First-principles data

Within HISS, a near-interface Ge dangling bond with three Ge back-bonds at GeO2/Ge(001) (0.9 Å into the Ge from interface 1, total charge 0, reaction: Ge• + HCl → Ge-Cl + H) (remark: one path at one site in one model; an end point may not be fully relaxed; may include a change elsewhere in the stack; not checked against measurements) is found to have an energy of the initial state relative to the neutral dangling bond alone and HCl in the gas of 0.56 eV, an energy of the transition state relative to the neutral dangling bond alone and HCl in the gas of 2.09 eV, an energy of the final state relative to the neutral dangling bond alone and HCl in the gas of 1.71 eV and a reaction energy from separated reactants to separated products of 1.66 eV.
a near-interface Si dangling bond with three Si back-bonds at HfSiO4/Si(001) (0.6 Å into the Si from interface 1, the upper (001) face of Si against HfSiO4, total charge 0, reaction: among the atoms of Si• + HCl, a step that breaks Cl-H and forms Si-H) was studied in r²SCAN (remark: one path at one site in one model; not checked against measurements), where its energy of the initial state relative to the neutral dangling bond alone and HCl in the gas equals 0.44 eV.
a Si dangling bond back-bonded to three O atoms near the SiO2/Si(001) interface (3.1 Å into the amorphous SiO2 from interface 1, total charge 0, reaction: Si• + HCl → Si-Cl + H) was studied in LC-ωPBE (remark: one path at one site in one model; not checked against measurements), where its energy of the initial state relative to the neutral dangling bond alone and HCl in the gas equals -0.03 eV, its energy of the transition state relative to the neutral dangling bond alone and HCl in the gas equals 0.69 eV, its energy of the final state relative to the neutral dangling bond alone and HCl in the gas equals -0.40 eV and its reaction energy from separated reactants to separated products equals -0.47 eV.